Computed values

DFT-PBEsol predicts that Zr₂CN (space group P4/mmm, tetragonal) has a volume of 12.3 Å³/atom.